At the GGA-PBEsol level, trigonal Hg3S2Se(11-20) surface [P3m1] (film thickness 8.4 Å) (remark: doubtful: the cells may differ in a second way, such as a distortion that only some of them made, so their differences needn't come from the stated change) shows an electron affinity (EA) of 4.8 eV.
At the HSE level, monoclinic CuSbS2(110) surface [C2/c] (film thickness 4.9 Å) (remark: doubtful: this k-mesh is coarse for a metal) shows an electron affinity (EA) of 4.2 eV. In the lab, CuSbS2 (Pnma) shows an electron affinity of 3.43 eV (XPS).
At the r2SCAN+rVV10 level, hexagonal Y2CS(11-20) surface [P63/mmc] (film thickness 9.2 Å) shows an electron affinity (EA) of 3.1 eV.
According to GGA-PBEsol, the (100) surface plane of monoclinic MgPbSe2 (magnesium lead selenide) [C2/m] (film thickness 4.0 Å) has an electron affinity (EA) of 2.7 eV.